Simulation summary

Compound, Space group, Case, Functional, Remark, Result
the aqueous oxidation of the Si-C bond of Si(OSiH3)3-CH3 (a cluster model of a low-k organosilicate) by H2O2, -, "3 further explicit waters, etchant at 1 mol/L, multistep oxidation", PBE0-D3(BJ)/SMD//B3LYP-D4, "this method missed its lab check; in ωB97M-V/SMD it lies below a neighboring minimum, so is no barrier from that side", "Gibbs energy of the first transition state relative to the separated reactants (Si-O forms and 2 H transfers, 25 °C) 101.6 kJ/mol"
amorphous LiAl, -, melt-quenched, GGA-PBEsol, a learned potential made the glass, typical distance from Al to the nearest Al 2.66 Å; typical distance from Al to the nearest Li 2.69 Å; typical distance from Li to the nearest Li 2.74 Å
the reaction Ni(CH2CHCH2)Cp(g) + 2 SiH3CH3(g) → NiSi2(s) + 5 C2H2(g) + 6 H2(g), -, -, rev-vdW-DF2, "this method missed its lab check, putting depositions too far uphill", electronic reaction energy 10.79 eV; reaction free energy with each gas at 1 bar (200 °C) 4.65 eV; reaction free energy with each gas at 1 bar (300 °C) 3.59 eV; reaction free energy with each gas at 1 bar (400 °C) 2.51 eV
amorphous indium gallium zinc oxide with an atomic ratio of In:Ga:Zn = 1:3:6, -, "Zn atom (bonded to 4 O; 3.76 Å from the defect) at an O vacancy holding two H (charge +2; as one H on metal and a hydroxyl; the missing O was bonded to 1 In, 1 Ga and 2 Zn; nearest metals Ga at 1.9 Å, Zn at 2.0 Å, Zn at 2.2 Å, In at 3.1 Å and Ga at 3.5 Å)", LAK on r2SCAN geometries, such values missed their lab check; a learned potential made the glass, quadrupole coupling C_Q of ⁶⁷Zn -17.3 MHz
diamond cubic Si, Fd-3m, "Sb on Si's site next to interstitial F, in its lowest form at each charge", DD-r2SCAN, -, "relaxation volume (charge 0) 19.2 Å³; slope of the formation energy with tensile biaxial strain in the (001) plane (charge 0) -150 meV/%; slope of the formation energy with tensile strain under uniaxial stress along [110] (charge 0, minimum over orientations) -72 meV/%; slope of the formation energy with tensile strain under uniaxial stress along [110] (charge 0, maximum over orientations) -69 meV/%"
amorphous indium gallium zinc oxide with an atomic ratio of In:Ga:Zn = 2:2:1, -, "Ga atom (bonded to 5 O; 2.92 Å from the defect) at interstitial H (charge +1; as a hydroxyl; nearest metals In at 2.3 Å, Ga at 2.6 Å, In at 2.6 Å, In at 2.7 Å and Ga at 2.9 Å)", LAK on r2SCAN geometries, such values missed their lab check; a learned potential made the glass, quadrupole coupling C_Q of ⁷¹Ga 12.9 MHz
monoclinic ZrO2, P2_1/c, -, rev-vdW-DF2, not checked against measurements, harmonic enthalpy of formation at 298 K (from solid Zr and O2 gas at 1 bar) -3.609 eV/atom
a-InZnO (In:Zn = 5:1), -, "O atom (bonded to 4 In; 3.10 Å from the defect) at interstitial H (charge -1; as a hydroxyl; nearest metals In at 2.5 Å, In at 2.6 Å, In at 2.6 Å, In at 2.7 Å and In at 3.0 Å)", LAK on r2SCAN geometries, "such values missed their lab check; a learned potential made the glass; it may ionize in a larger cell; metals trap two of the electrons, and in HSE06 such forms are almost never as stable as charge +1; includes a lasting rearrangement of the glass", quadrupole coupling C_Q of ¹⁷O -3.12 MHz
wurtzite GaN containing 16.7 at.% boron relative to total cations, -, "(0001) film at 0% biaxial strain, one quasi-random Ga40B8N48 cell, single domain", GGA-PBEsol, not checked against measurements, elastic constant C11 387 GPa; elastic constant C12 136 GPa; elastic constant C13 97 GPa; elastic constant C33 354 GPa; elastic constant C44 103 GPa
one bromine atom incorporated on the silicon sublattice of CoSi at 4.4 Å below the Co/Si-terminated (100) face, -, -, rev-vdW-DF2, -, height of Br above the clean surface's top atoms -4.38 Å; displacement of Br from the lattice site 0.06 Å; distance from Br to the nearest Co 2.34 Å; distance from Br to the nearest Si 2.80 Å; Bader charge of Br -0.30 e; largest displacement of a host atom 0.18 Å
the second transition state in the aqueous oxidation of the Si-Si bond of SiH2(OH)-SiH2F (a cluster model of silicon) by peracetic acid, -, "3 further explicit waters, etchant at 1 mol/L, multistep oxidation; at this point: Si-O forms, Si-Si breaks and O-O breaks", B3LYP-D4/C-PCM, -, Si-Si distance (bond to the leaving group) 2.438 Å; magnitude of the imaginary frequency 470 cm-1; Si-O distance (forming bond) 2.407 Å; angle between the forming bond and the bond to the leaving group 44 degrees
CH3C(O)2CHC(CH3)O adsorbed on Mo(110), -, -, rev-vdW-DF2, this method missed its lab check, "formation energy (against CH4(g), H2O(g) and H2(g)) 1.72 eV"
Rh, Fm-3m, "unsupported 0.76-nm-thick nanosheet with (100) faces, made, 4 atomic layers, with 6.9 N atoms/nm² adsorbed in an ordered layer on the top face, 300 K, current along [001]", PBEsol on rescaled r2SCAN geometries, not checked against measurements, ballistic conductance per width 13.9 G₀/nm; ballistic conductance per cross-sectional area 1.43 ×10¹⁵ S/m²; ratio to the bulk's ballistic conductance per area 0.596; ratio to the bulk's conductivity (at the same constant relaxation time) 0.347
gas-phase reaction Bi(NMe2)2 → Bi(NMe2) + NMe2, -, -, PBE0-D3(BJ), -, Bi-N distance to the leaving ligand in the reactant 2.128 Å; total Wiberg-Mayer bond order to the leaving ligand 0.91; relaxed force constant of the bond that breaks 197 N/m; Bader charge on the leaving ligand in the reactant -0.46 e; electronic dissociation energy to unrelaxed fragments 183 kJ/mol
H interstitial in amorphous In-Ga-Zn-O (In:Ga:Zn = 4:1:1), -, mean over samples, HISS + transition-state theory with r2SCAN prefactors, "a learned potential made the glass; the activation energy is too high, to judge by measurements", "log10 of the defect's diffusivity in cm²/s (at 100 °C, Fermi level at the conduction band minimum, with trapping at charge -1) -21.4; log10 of the defect's diffusivity in cm²/s (at 200 °C, Fermi level at the conduction band minimum, with trapping at charge -1) -17.2; log10 of the defect's diffusivity in cm²/s (at 300 °C, Fermi level at the conduction band minimum, with trapping at charge -1) -14.4; log10 of the defect's diffusivity in cm²/s (at 400 °C, Fermi level at the conduction band minimum, with trapping at charge -1) -12.4"
NbAs, I4_1md, "suspended 0.96 nm diameter [110]-oriented nanowire, 20 atoms per repeat, as Nb10As10, 300 K, current along the wire", RPBE on rescaled r2SCAN geometries, not checked against measurements; partly reconstructed from the ideal cut, ballistic conductance 3.38 G₀; ballistic conductance per cross-sectional area 0.357 ×10¹⁵ S/m²; ratio to the bulk's ballistic conductance per area 5.93; ratio to the bulk's conductivity (at the same constant relaxation time) 4.55
2H-stacked MoS2 (P63/mmc) in which arsenic substitutes for 2.08% of the sulfur atoms (impurity density 7.7×10²⁰ cm⁻³), -, "bulk layered crystal, periodic array of neutral dopants, at the undoped r2SCAN+rVV10 lattice, no spin-orbit coupling", LAK on r2SCAN+rVV10 geometries, not checked against measurements, number of free holes per dopant 1
TaAs, I41md, "free-standing 1.72 nm thick (100) film, 10 atomic layers, 300 K, current along [001]", r²SCAN, not checked against measurements; very sensitive to the Fermi level, ballistic conductance per width (Fermi level shifted by -0.2 eV) 3.03 G₀/nm; ballistic conductance per width (Fermi level shifted by -0.1 eV) 2.12 G₀/nm; ballistic conductance per width (Fermi level shifted by +0.1 eV) 1.92 G₀/nm; ballistic conductance per width (Fermi level shifted by +0.2 eV) 3.03 G₀/nm
Ba-doped polar orthorhombic ZrO2 (Pca2₁) with Ba on 3.12% of cation sites and charge-compensating vacancies on 1.56% of O sites, -, "(001) film at 0% biaxial strain, one quasi-random Zr31BaO63 cell", r2SCAN+rVV10, not checked against measurements, lattice constant a 5.291 Å; lattice constant b 5.062 Å; lattice constant c 5.110 Å
H2SO4-assisted hydrolysis of the Si–N bond in the silicon nitride cluster model Si(OH)3-NHSiH3 in aqueous solution, -, "3 further explicit waters, etchant at 1 mol/L, its parts already together, associative path", r2SCAN-D4/SMD//B3LYP-D4, this method missed its lab check, "Gibbs energy of the reactant complex relative to the separated reactants (25 °C) 13.1 kJ/mol; Gibbs energy of the intermediate relative to the separated reactants (adduct, 25 °C) 3.0 kJ/mol; Gibbs energy of the second transition state relative to the separated reactants (Si-N breaks and H transfer, 25 °C) 19.8 kJ/mol; Gibbs energy of the product complex relative to the separated reactants (25 °C) -42.5 kJ/mol"
encounter complex for gas-phase conversion of ScCl3 and AlH(CH3)2 into ScHCl2 and Al(CH3)2Cl by ligand exchange, -, singlet, ωB97X-D3(BJ), -, entropy at 298 K and 1 bar relative to the separated reactants -177.6 J/(mol K); Sc-C distance (additional bond between the two reactants) 2.26 Å; Sc-C Mayer bond order (additional bond between the two reactants) 0.58; total Hirshfeld charge on the first reactant's atoms -0.05 e
gas-phase dissociative ionization e⁻ + InMeF → InF⁺ + CH3 + 2 e⁻, -, -, r2SCAN-D4//ωB97X-D3(BJ), not checked against measurements, thermochemical threshold energy at 0 K 10.38 eV
Si–N bond cleavage in the silicon nitride cluster model Si(OH)3-NH2 by HF with HCl in aqueous solution, -, "3 further explicit waters, etchant at 1 mol/L, its parts already together, associative path", PBE0-D3(BJ)/SMD//B3LYP-D4, this method missed its lab check; ωB97M-V's Si-N barriers are far below those from measured etch rates, "Gibbs energy barrier at 25 °C (largest rise from the reactants or any minimum reached first, even off the path) 20.1 kJ/mol; log10 of the Eyring rate per bond in s⁻¹ (25 °C, 1 mol/L of preassociated etchant) 9.3"
the fcc Cu(111) / W-terminated W5Si3-type W5Si3(110) junction, -, "listed from the bottom up, matched at 12:2 surface cells, strained by up to 1.8%, close-packed rows parallel", PBEsol with spin–orbit coupling + Landauer transport, the same calculation in r2SCAN missed its lab check on sharp joins of pure metals; an idealized interface; may not be converged; a lower structure may exist, specific resistance 2.49 fΩ m²; mean electron reflection probability (incident from the lower Cu) 77.7 %; mean electron reflection probability (incident from the upper W5Si3) 45.8 %; Landauer conductance per area 0.2483 ×10¹⁵ S/m²
clean (100) surface of TiN, -, "reaction [C2H3O2]* + Ru(EtCp)(dmpd) → dmpd* + [C2H3O2]Ru(EtCp)* (Ru(EtCp)(dmpd) = (2,4-dimethylpentadienyl)(ethylcyclopentadienyl)ruthenium) at a full inhibitor layer of acetic acid (bound by AcOH → C2H3O2* + ½ H2; 5.6 per nm²), 1.78 nm² cell, gas at 10 Pa", transition-state theory on r2SCAN+rVV10, "not checked against measurements; from a constrained structure, not a true saddle; with estimated vibrations", log10 of the reaction probability per collision (250 °C) -54.4
an adlayer of CHC on W(110), -, 1.14 nm² cell, rev-vdW-DF2, -, work function (0.9 per nm²) 4.90 eV; mean Bader charge per adsorbate (0.9 per nm²) -1.44 e; work function (1.8 per nm²) 4.78 eV; mean Bader charge per adsorbate (1.8 per nm²) -1.45 e; work function (2.6 per nm²) 4.64 eV; mean Bader charge per adsorbate (2.6 per nm²) -1.45 e
AuTe2Cl, Cmcm, "r2SCAN structure, axes a < c < b", LAK + Boltzmann transport with a constant mean free path, "the same calculation in r2SCAN missed its lab check; without dispersion, so weakly bound layers or chains may lie too far apart; its Fermi surface is small, so slight doping could change this greatly; a component's sign depends on the scattering that is assumed; so anisotropic that a polycrystal's value can lie far from the mean; numerically unsure, as it hardly conducts in one direction", ordinary weak-field Hall coefficient at 295 K (negative if electron-like) (field along a) -797 ×10⁻¹⁰ m³/C; ordinary weak-field Hall coefficient at 295 K (negative if electron-like) (field along b) 101 ×10⁻¹⁰ m³/C; ordinary weak-field Hall coefficient at 295 K (negative if electron-like) (field along c) 71.4 ×10⁻¹⁰ m³/C; ordinary weak-field Hall coefficient at 295 K (negative if electron-like) (averaged over directions) -208 ×10⁻¹⁰ m³/C
reaction SiH2Cl2* → SiHCl2* + H* on Si-terminated CoSi2(111) precovered with 6.3 CH2CHCH2 per nm², -, 1.12 nm² cell, RPBE//rev-vdW-DF2, not checked against measurements; the surface itself rearranges; an adsorbed state may be short-lived; the search may have missed a lower arrangement of the layer, reaction energy (each species adsorbed separately) 1.55 eV
gaseous Ta(iPr)F4, -, name: tetrafluoro(isopropyl)tantalum, ωB97X-D3(BJ), -, largest F-Ta-F angle 178 degrees
GaAs, F-43m, "As substituting for Ga at the Ga core of a 30° Shockley partial, Burgers vector 1/6⟨112⟩, line along ⟨110⟩, glide plane (111), core structure: glide set, with its core atoms paired along the line, one defect per 16.0 Å of line", HSE06 on r2SCAN geometries, the same calculation in r2SCAN missed its lab check in Si, "binding energy to the dislocation (positive if they attract, charge 0) 1.10 eV"
In interstitial in a-SiOCN with 11% H, -, "charge +3, mean over cells' lowest sites", r²SCAN, this method missed its lab check; the glass is a bond-switching model, distance from In to its nearest atom 2.08 Å
gaseous SbH2F⁺, -, "doublet, rearranged, cation of: fluorodihydridoantimony", ωB97X-D3(BJ), -, zero-point energy 0.413 eV